Computed values

Formula	Space group	Theory	Result
CoIr3	P4/mmm	r2SCAN meta-GGA	unscreened plasma frequency 7.39 eV; √⟨v_F²⟩ 5.78 ×10⁵ m/s; resistivity–mean free path product (ρλ) 5.68 ×10⁻¹⁶ Ω m²; smallest principal plasma frequency 6.52 eV; largest intraband plasma frequency 7.78 eV; figure of merit ρλ along the optimal transport axis 5.07 ×10⁻¹⁶ Ω m²
Ir2La3	P-3m1	r2SCAN meta-GGA	unscreened plasma frequency 3.84 eV; √⟨v_F²⟩ 4.90 ×10⁵ m/s; resistivity–mean free path product (ρλ) 17.0 ×10⁻¹⁶ Ω m²; smallest principal plasma frequency 3.64 eV; largest intraband plasma frequency 3.94 eV; figure of merit ρλ along the optimal transport axis 16.0 ×10⁻¹⁶ Ω m²
FeO6RhSr2	R-3	r2SCAN+U	unscreened plasma frequency 2.24 eV; √⟨v_F²⟩ 2.82 ×10⁵ m/s; resistivity–mean free path product (ρλ) 29.9 ×10⁻¹⁶ Ω m²; smallest principal plasma frequency 2.23 eV; largest intraband plasma frequency 2.25 eV; figure of merit ρλ along the optimal transport axis 29.5 ×10⁻¹⁶ Ω m²
Fe3RuZr4	P4/mmm	r2SCAN meta-GGA	unscreened plasma frequency 3.10 eV; √⟨v_F²⟩ 4.53 ×10⁵ m/s; resistivity–mean free path product (ρλ) 25.0 ×10⁻¹⁶ Ω m²; smallest principal plasma frequency 2.30 eV; largest intraband plasma frequency 3.43 eV; figure of merit ρλ along the optimal transport axis 20.5 ×10⁻¹⁶ Ω m²
Pd2Sc3Zn3	P-62m	r2SCAN meta-GGA	unscreened plasma frequency 3.81 eV; √⟨v_F²⟩ 4.06 ×10⁵ m/s; resistivity–mean free path product (ρλ) 15.2 ×10⁻¹⁶ Ω m²; smallest principal plasma frequency 3.04 eV; largest intraband plasma frequency 5.01 eV; figure of merit ρλ along the optimal transport axis 9.61 ×10⁻¹⁶ Ω m²
VFeCoZn	F-43m	r2SCAN meta-GGA	unscreened plasma frequency 2.83 eV; √⟨v_F²⟩ 3.09 ×10⁵ m/s; resistivity–mean free path product (ρλ) 20.5 ×10⁻¹⁶ Ω m²
CrRh2Pd	R-3m	r2SCAN meta-GGA	unscreened plasma frequency 5.83 eV; √⟨v_F²⟩ 4.55 ×10⁵ m/s; resistivity–mean free path product (ρλ) 7.27 ×10⁻¹⁶ Ω m²; smallest principal plasma frequency 2.81 eV; largest intraband plasma frequency 6.85 eV; figure of merit ρλ along the optimal transport axis 5.43 ×10⁻¹⁶ Ω m²
B2CeRh3	P6/mmm	r2SCAN meta-GGA	unscreened plasma frequency 4.39 eV; √⟨v_F²⟩ 4.52 ×10⁵ m/s; resistivity–mean free path product (ρλ) 12.2 ×10⁻¹⁶ Ω m²; smallest principal plasma frequency 2.75 eV; largest intraband plasma frequency 6.53 eV; figure of merit ρλ along the optimal transport axis 5.66 ×10⁻¹⁶ Ω m²
Ge2InLa5	I4/mcm	r2SCAN meta-GGA	unscreened plasma frequency 1.27 eV; √⟨v_F²⟩ 1.50 ×10⁵ m/s; resistivity–mean free path product (ρλ) 52.0 ×10⁻¹⁶ Ω m²; smallest principal plasma frequency 1.22 eV; largest intraband plasma frequency 1.29 eV; figure of merit ρλ along the optimal transport axis 50.7 ×10⁻¹⁶ Ω m²
Al5Ga	P-3m1	r2SCAN meta-GGA	unscreened plasma frequency 11.28 eV; √⟨v_F²⟩ 14.4 ×10⁵ m/s; resistivity–mean free path product (ρλ) 5.89 ×10⁻¹⁶ Ω m²; smallest principal plasma frequency 11.25 eV; largest intraband plasma frequency 11.33 eV; figure of merit ρλ along the optimal transport axis 5.83 ×10⁻¹⁶ Ω m²
AlCuGaTi	Pmmm	r2SCAN meta-GGA	unscreened plasma frequency 4.67 eV; √⟨v_F²⟩ 5.45 ×10⁵ m/s; resistivity–mean free path product (ρλ) 13.5 ×10⁻¹⁶ Ω m²; smallest principal plasma frequency 4.35 eV; largest intraband plasma frequency 5.17 eV; figure of merit ρλ along the optimal transport axis 10.5 ×10⁻¹⁶ Ω m²
C2NaO6Rb2	R-3m	r2SCAN meta-GGA	unscreened plasma frequency 0.75 eV; √⟨v_F²⟩ 0.65 ×10⁵ m/s; resistivity–mean free path product (ρλ) 59.7 ×10⁻¹⁶ Ω m²; smallest principal plasma frequency 0.40 eV; largest intraband plasma frequency 0.88 eV; figure of merit ρλ along the optimal transport axis 44.3 ×10⁻¹⁶ Ω m²
LaScZn	P4/nmm	r2SCAN meta-GGA	unscreened plasma frequency 2.49 eV; √⟨v_F²⟩ 2.82 ×10⁵ m/s; resistivity–mean free path product (ρλ) 24.7 ×10⁻¹⁶ Ω m²; smallest principal plasma frequency 2.45 eV; largest intraband plasma frequency 2.58 eV; figure of merit ρλ along the optimal transport axis 23.6 ×10⁻¹⁶ Ω m²
AuBiPd	I4mm	r2SCAN meta-GGA	unscreened plasma frequency 6.57 eV; √⟨v_F²⟩ 9.54 ×10⁵ m/s; resistivity–mean free path product (ρλ) 11.2 ×10⁻¹⁶ Ω m²; smallest principal plasma frequency 6.20 eV; largest intraband plasma frequency 6.75 eV; figure of merit ρλ along the optimal transport axis 10.8 ×10⁻¹⁶ Ω m²
FeAs	P63/mmc	r2SCAN meta-GGA	unscreened plasma frequency 2.31 eV; √⟨v_F²⟩ 2.48 ×10⁵ m/s; resistivity–mean free path product (ρλ) 25.9 ×10⁻¹⁶ Ω m²; smallest principal plasma frequency 2.05 eV; largest intraband plasma frequency 2.42 eV; figure of merit ρλ along the optimal transport axis 24.4 ×10⁻¹⁶ Ω m²
HfRh4	I4/m	r2SCAN meta-GGA	unscreened plasma frequency 3.72 eV; √⟨v_F²⟩ 3.31 ×10⁵ m/s; resistivity–mean free path product (ρλ) 12.9 ×10⁻¹⁶ Ω m²; smallest principal plasma frequency 3.62 eV; largest intraband plasma frequency 3.92 eV; figure of merit ρλ along the optimal transport axis 11.5 ×10⁻¹⁶ Ω m²